DFT results

rutile MoO2 was studied in r²SCAN+U, where its density equals 6.13 g/cm³ and its states at Fermi level equals 0.10 per eV per atom. In experiments on MoO2 (P21/c), the density is 6.4 g/cm³ (283 K).
Within DFT (r2SCAN), Co5Pd3 in P4/mmm is found to have a volume of 12.6 Å³ per atom.
Within DFT (r2SCAN), a BaNbO6RuSr(110) slab in F-43m is found to have a surface energy of 1.39 J/m².
Cr2RuS5 in C2/c was studied in r²SCAN+rVV10, where its density equals 4.72 g/cm³ and its energy above competing phases equals 82 meV/atom.
HoMnPS in P3m1 was studied in r²SCAN+rVV10, where its volume equals 21.6 Å³ per atom.
Within r²SCAN+rVV10, rock-salt SnS in Fm-3m is found to have a density of 5.19 g/cm³, an energy above competing phases of 90 meV/atom, a cohesive energy of 3.70 eV/atom and a states at Fermi level of 0.01 per eV per atom. As measured, SnS (Pnma) has a cohesive energy of 682 kJ/mol (heats of formation). As measured, SnS (orthorhombic, Pnma) has a density of 5.08 g/cm³.
Within a test of r²SCAN's magnetic order (no splitting calculated), Ba2Fe3MnO11Sm2 in P1 is found to have a mean altermagnetic splitting in HSE06 of 0.000 eV.
Within r²SCAN+DMFT at 600 K with a fixed double counting, paramagnetic, Mg9Nb7O24 in R3 (double counting: fixed, bands: r2scan, kelvin: 600) is found to have a paramagnet's gap by DMFT of 0.0 eV, a paramagnet's largest lasting local moment along one axis by DMFT of 0.55 μB and a largest instantaneous local moment along one axis by DMFT of 1.50 μB.
Within DFT (r2SCAN), AlIrO3 in R3m is found to have a volume of 10.0 Å³ per atom.
Ca2FeTcO6 in R-3 was studied in r²SCAN+U, where its net moment equals 0.30 μB per atom.
Within DFT (r2SCAN), CuScO in P-1 (no spin) is found to have a volume of 13.0 Å³ per atom.
BiCoGaO6 in Pnma was studied in r²SCAN+U+rVV10, where its density equals 6.83 g/cm³ and its energy above competing phases equals 73 meV/atom.
Within DFT (r2SCAN), GdO4Zr in P-1 is found to have a volume of 13.1 Å³ per atom.
Within r²SCAN+rVV10, Rh2SeSi2 in P-3m1 is found to have a density of 7.00 g/cm³, an energy above competing phases of 219 meV/atom, a cohesive energy of 5.33 eV/atom and a states at Fermi level of 0.31 per eV per atom.
Within DFT (r2SCAN), Lu4O5 in P1 is found to have a volume of 14.5 Å³ per atom.
Within DFT (r2SCAN), Cs7LiSn8 in Pa-3 is found to have a volume of 47.8 Å³ per atom.
Mn6CN2 in Pnnm was studied in r²SCAN+rVV10, where its energy of formation equals -0.34 eV per atom.
Ni2O12Te3Y2 in C2/m was studied in r²SCAN+U, where its net moment equals 0.00 μB per atom.
Fe22Ni7O40 in C2 was studied in r²SCAN+U, where its energy of formation equals -1.61 eV per atom.
Al2CuNi4TaZn2 in R-3m was studied in DFT (r2SCAN), where its volume equals 12.5 Å³ per atom.
Within DFT (r2SCAN), Ga2Ti3 in I4/mmm is found to have a net moment of 0.00 μB per atom.
Within DFT (r2SCAN), K2ScIO6 in Fm-3m is found to have a density of 4.52 g/cm³, an energy above competing phases of -41 meV/atom and a cohesive energy of 4.23 eV/atom.
FeSe in I-4m2 was studied in r²SCAN+rVV10, where its energy of formation equals -0.25 eV per atom. In the lab, FeSe (P4/nmm) shows a formation enthalpy of -75.3 kJ/mol (298 K).
layered hexagonal AlN was studied in DFT (r2SCAN), where its net moment equals 0.00 μB per atom.